Computed values

crystal; symmetry; case; theory; distance from the Mg atom to its nearest neighbour, Te (charge +2) [Å]
α-As2Te3; #12; magnesium at an interstitial site; HSE06; 2.89